Simulation summary

compound & system & theory & remark & result \\
\hline
fully passivated Ge(100)-2×1 with one OH on each dimer atom along one side of the row and one H on each along the other & band of the Hf-N stretch of N bonded to two C and Hf (mixed with the skeletal bend at CH2 bonded to C and N; the 3rd highest in wavenumber of 3 such; one mode per cell) at the reacting site after the step O-H* + Hf(NEtMe)4 → O-Hf(NEtMe)3* + HNEtMe, 1.3 nm² surface cell & DFT (PBEsol) & the product may have lower forms & mean length of the bonds involved in the stretch 2.093 Å \\
CO adsorbate on a hydroxylated TiO$_2$(001) anatase surface with a terminal OH coverage of 4.7 per nm² & not dissociated, surface concentration 0.78E14 cm-2 & HSE06-D3//r²SCAN+rVV10 & not checked against measurements; the real surface's reconstruction is left out & E$_{slab}$+ads − E$_{slab}$ − E$_{ads}$,free -0.29 eV \\
two-atom system of uncharged Zn and Pt in free space & lowest-lying state found, central collision (b = 0), energy in the centre-of-mass frame & scalar-relativistic r²SCAN & not checked against measurements; lacks spin-orbit coupling, which matters here & r$_{min}$ at 1 eV 1.833 Å; r$_{min}$ at 3 eV 1.742 Å; r$_{min}$ at 10 eV 1.577 Å; r$_{min}$ at 30 eV 1.373 Å; r$_{min}$ at 100 eV 1.119 Å \\
hydroxylated α-quartz SiO$_2$(0001) (9.7 geminal silanols/nm²) & etch step (*O)2Si(OH)2 + H3PO4(g) → (*O)Si(OH)2(OPO(OH)2) + *OH (H3PO4 breaking the Si-O back bond), cell area 1.44 nm² & RPBE//r²SCAN+rVV10 & r2SCAN+rVV10 missed its lab check on barriers & E$_{act}$ (adsorbed reactants → TS) 2.36 eV; ΔE‡ measured from the separated reactants 2.00 eV; E$_a$,rev 0.91 eV \\
a shorted capacitor of polar (Pca21) Hf0.5Zr0.5O2 (001) between W(110) electrodes & 8 cation planes thick, ordered alloy, bcc W strained to fit the film, abrupt single-domain model, polarization counted from cubic fluorite, with 1/2 O removed and 1/2 F added for each outermost cation at its top interface, polarized away from the top interface, at the interface that the polarization points away from & r²SCAN+rVV10 & not checked against measurements & area-normalised count of contacts from film zirconium to electrode tungsten 11.4 per nm²; closest Zr(film)···W(electrode) contact 2.91 Å; interatomic distance averaged over Zr(film)···W(electrode) contacts 3.46 Å; area-normalised count of contacts from film hafnium to electrode tungsten 11.4 per nm²; closest Hf(film)···W(electrode) contact 2.92 Å; interatomic distance averaged over Hf(film)···W(electrode) contacts 3.53 Å \\
interstitial B at the Σ7 (321)[-111] symmetric tilt grain boundary in CsCl-type NiAl & 3.26 solute atoms per nm² & LAK + Landauer transport & the same calculation in r2SCAN missed its lab check on pure metals' clean boundaries; may not be converged & segregation-induced change in GB specific resistance -0.095 fΩ m²; specific resistance (resistance × area) 0.695 fΩ m²; average electron reflection coefficient 42.1 %; Landauer conductance divided by cross-sectional area 0.6054 ×10¹⁵ S/m² \\
a-InGaZnO$_4$ obtained at a quenching rate of 3 K ps⁻¹ & O atom (neighbours Ga at 1.82 Å (which has 4 O), Zn at 1.97 Å (3 O), Zn at 2.02 Å (5 O); 2.73 Å from the defect) at an O vacancy holding one H (charge +1; as H on metal; the missing O was bonded to 1 In, 1 Ga and 1 Zn; nearest metals In at 1.7 Å, Ga at 2.1 Å, Zn at 2.2 Å, Zn at 2.8 Å and Ga at 3.0 Å) & r²SCAN ΔSCF & not checked against measurements; a learned potential made the glass; without the cell's charged background, about 0.2 eV higher per unit of positive charge & O 1s BE shift vs. mean O BE of the defect-free film -0.19 eV \\
hcp Ru(0001) with a flat, clean surface & 101 Å² surface cell & LAK + Boltzmann transport & the same calculation in r2SCAN missed its lab check & diffuse scattering fraction 1 - p (0 for specular scattering) 0.035; slope of film resistivity versus inverse thickness per surface, thick-film limit 0.25 μΩ cm nm; diffuse scattering fraction 1 - p before relaxation (0 for specular scattering) 0.035; slope of film resistivity versus inverse thickness per surface, thick-film limit, if surface scattering were fully diffuse 7.17 μΩ cm nm \\
non-crystalline In–Ga–Zn oxide with [In]:[Ga]:[Zn] = 2:1:2 & O atom (of a hydroxyl; neighbours Zn at 1.92 Å (which has 4 O), In at 2.18 Å (5 O); H at 0.990 Å; 0.99 Å from the defect) at interstitial H (charge +1; as a hydroxyl; nearest metals Zn at 2.4 Å, In at 2.5 Å, Ga at 2.5 Å, Ga at 2.5 Å and Zn at 2.6 Å) & r²SCAN ΔSCF & a learned potential made the glass; without the cell's charged background, about 0.2 eV higher per unit of positive charge & O 1s BE shift vs. mean O BE of the defect-free film 1.56 eV \\
F/NH-terminated a-Si$_3$N$_4$ (4.3 F/nm², 4.3 NH/nm²) & etch step (*N)SiF3 + F2(g) → *NF + SiF4(g) (F2 breaking the last Si-N back bond; once the site has reacted with 2 HF), at the silicon atom originally bound to fluorine at 1.57, 1.58 and 1.58 Å and to nitrogen at 1.67 Å, with the 1.67 Å bond being cleaved, 1.16 nm² slab model & r²SCAN+rVV10 & one patch of a glass that a learned potential made; one site of one small amorphous model; the surface is metastable, as it has a lower form & HOMO level of the slab before the etch step (E$_{vac}$ = 0) -6.19 eV; E$_{LUMO}$ (slab, before reaction, vs. vacuum) -1.98 eV \\
capacitor at V = 0 (film: wurtzite Al$_{0.67}$Sc$_{0.33}$N (0001), both electrodes: TiN (111) with Ti termination) & 8 cation planes thick, ordered alloy with zigzag chains of the rarer cation, rock-salt TiN strained to fit the film, abrupt single-domain model, with 1 N added for each outermost cation at its top interface, polarized away from the top interface & r²SCAN+rVV10 & the same calculation in HSE06 missed its lab check; the electrode is strained by up to 5.6%; an electrode reconstructed & Φ$_n$ (P pointing away from the interface) 2.09 eV; electron Schottky barrier height with polarization pointing toward the interface 1.64 eV; depth of the valence-band maximum below the electrode Fermi level (P away from the interface) 1.15 eV; E$_F$ − E$_V$ at the interface that the polarisation points towards 1.59 eV \\
short-circuited Al(001)/PbZr$_{0.5}$Ti$_{0.5}$O$_3$(001)/Al(001) capacitor with a tetragonal P4mm film & 17 cation planes thick, ending in (Zr,Ti)O2, ordered alloy, fcc Al strained to fit the film, abrupt single-domain model & r²SCAN+rVV10 & not checked against measurements; carriers spilled into the film in r2SCAN+rVV10, so barriers and fields reflect a pinned band edge, not the interface & P$_z$(film center)/P$_z$(bulk) 107 % \\
gas-phase decomposition of the SeH(SiH$_3$)⁻ anion to SiH$_3$⁻ and neutral SeH & - & ωB97M-V//ωB97X-D3(BJ) & not checked against measurements; the ion is at best metastable & dissociation energy at 0 K 1.47 eV \\
Pca2_1 HfO$_2$ (100) slab in vacuum (5 cation layers) & c as the polar axis, unpassivated & r²SCAN+rVV10 & not checked against measurements; the k-mesh can miss a band edge & VBM depth below the mean vacuum level of the two faces 7.66 eV; mean electron affinity of the two faces 3.36 eV; theoretical E$_g$ (counting any surface states) 4.30 eV \\
Ta in place of one Co atom 0.2 Å below the Al/Co-terminated CoAl(110) surface & - & RPBE on rescaled rev-vdW-DF2 geometries & the same calculation in rev-vdW-DF2 missed its lab check on pure metals; reference state: run without spin, though it may be magnetic & ΔE$_{seg}$ (this site minus the equivalent site at 4.1 Å depth) -1.16 eV \\
AlH$_3$(ads) on Co(0001) & - & detailed balance with unit sticking on optB88-vdW//rev-vdW-DF2 & the same calculation in rev-vdW-DF2 missed its lab check on binding energies; some starts fell apart, so it may be short-lived & log10 k$_{des}$ (s⁻¹) at 200 °C -7.2; log10 k$_{des}$ (s⁻¹) at 300 °C -3.1; log10 k$_{des}$ (s⁻¹) at 400 °C -0.3 \\
gaseous Si(vinyl)3 & name: trivinylsilicon & ωB97M-V without VV10//ωB97X-D3(BJ) & not checked against measurements & electronic contribution to the mean static polarizability 17.2 Å3 \\
single Pt adatom on Si(111), with one CH3 on each top Si atom & including reactive configurations with the surface & DFT (PBEsol) & the same calculation in r2SCAN+rVV10 missed its lab check; includes a reaction with the surface; the program warned about an electronic state & energy released on adsorbing a free atom from vacuum (positive if exothermic) 4.56 eV \\
a-SiOₓ (x = 1.75, Si$_{40}$O$_{70}$ model) & reaction Si-O + NH3 → Si-NH2 + H-O of one molecule with one Si-O bond, one bond selected for low E$_{TS}$, r = 1.63 Å, CN(attacked Si) = 4 O, CN(leaving O) = 2 Si, θ(Si–O–Si) = 137° & rev-vdW-DF2 on r²SCAN+rVV10 geometries & the same calculation in r2SCAN+rVV10 missed its lab check on reaction energies; the glass is a bond-switching model & Δ$_r$E relative to the infinitely separated molecule and glass, negative if exoergic 0.06 eV \\
gaseous CoO(OH)2⁻ & quintet, anion of: dihydroxooxocobalt & ωB97X-D3(BJ) & - & ZPE correction 0.764 eV; lowest harmonic vibrational frequency 150 cm^-1; highest ν$_{harm}$ 3903 cm^-1 \\
cleavage of Ir(PF$_3$)$_2$* into Ir(PF$_3$)* and PF$_3$* on IrSi(011) terminated by Si (axis convention b < a < c) & - & RPBE//rev-vdW-DF2 & - & activation energy from the adsorbed reactant 1.03 eV \\
gaseous ReOF & name: fluorooxorhenium & B2GP-PLYP-D3(BJ)//ωB97X-D3(BJ) & not checked against measurements & vertical ionization energy 9.31 eV; adiabatic IP 9.21 eV; vertical electron affinity (VEA) 1.95 eV; electron affinity (adiabatic) 2.28 eV; anion vertical detachment energy 2.35 eV \\
CH3Cl adsorbed on Si-terminated TaSi2(10-12) & - & optB88-vdW//rev-vdW-DF2 & the same calculation in rev-vdW-DF2 missed its lab check on binding energies & Gibbs free energy change on adsorption (harmonic) at 200 °C and 10 Pa 0.75 eV; Gibbs free energy change on adsorption (harmonic) at 300 °C and 10 Pa 0.97 eV; Gibbs free energy change on adsorption (harmonic) at 400 °C and 10 Pa 1.19 eV \\
gas-phase dissociative electron attachment e⁻ + AsH2(NHtBu) → AsH(NHtBu)⁻ + H & - & r²SCAN-D4//ωB97X-D3(BJ) & not checked against measurements & 0 K thermochemical threshold energy 1.93 eV \\